Task: estimate the HSE06 result for an Al atom (bonded to 4 O at 1.74 to 1.85 Å; 2.1 Å from the defect's centre; 4.1 Å into the amorphous Al2O3 from the interface at the Ga face (0001) of GaN) at an O vacancy (charge +2; 3.6 Å into the amorphous Al2O3 from the interface at the Ga face (0001) of GaN) in a stack of Al$_2$O$_3$/GaN(0001) stack (remark: one small model of the interface; the glass has partly ordered; includes a wider rearrangement of the stack).
Answer: IAO partial charge on Al in the ground state 1.36 e

Task: estimate the HSE06 result for an Al atom (bonded to 5 O at 1.81 to 1.92 Å; 0.5 Å into the amorphous Al2O3 from the interface) in a stack of amorphous HfO2 on amorphous Al2O3 (remark: one small model of the interface).
Answer: IAO partial charge on Al in the ground state 1.28 e